crystal & symmetry & system & functional & result \\
\hline
Co$_3$Zr$_2$Y & P4/mmm, #123 & - & MS2 & spin polarization near the Fermi level 46.87 % \\
ordered Cs$_2$Mg$_{0.5}$Cd$_{0.5}$Ge & C2/m, #12 & on the lattice of Cs4MgCdPb2 & HSE06 hybrid DFT & computed bandgap 0.3 eV \\